Pd3Zn10 in Cm, No. 8 / r²SCAN / heat of formation -0.35 eV per atom
AlSe in P63/mmc / r2SCAN+rVV10 / heat of formation -0.82 eV per atom
Ti9SnO20 in I-4, No. 82 / r²SCAN / heat of formation -3.18 eV per atom
BaPH in R3m, No. 160 / HSE06+D3 / heat of formation -0.90 eV per atom
BiAl2S4 in P4/nnc / HSE06+D3 / heat of formation -0.99 eV per atom
Ba3Zn2Ge2 in Immm, No. 71 / r²SCAN / heat of formation -0.54 eV per atom
Cu2CdSiTe2S2 in C2 / r2SCAN+rVV10 / heat of formation -0.39 eV per atom
YScSe3 in Cmcm, No. 63 / r2SCAN+rVV10 / heat of formation -2.08 eV per atom
Sc4AsSe3 in R-3m, No. 166 / r²SCAN / heat of formation -1.78 eV per atom
HoY7O12 in I212121, No. 24 / r²SCAN / heat of formation -3.88 eV per atom
WPt2 in Immm, No. 71 / r²SCAN / heat of formation -0.35 eV per atom
KTmO2 in R-3m / r²SCAN / heat of formation -3.10 eV per atom
CaZr(BO3)2 in R-3, No. 148 / rev-vdW-DF2 / heat of formation -3.09 eV per atom
Fe2Si in P-3m1, No. 164 / r²SCAN / heat of formation -0.21 eV per atom [measured: Fe2Si (phase not stated): formation enthalpy -77.9 kJ/mol]
MoSeS in R3m, No. 160 / r2SCAN+D4 / heat of formation -0.87 eV per atom
Sr3V2O8 in R-3m, No. 166 / PBE0 / heat of formation -2.98 eV per atom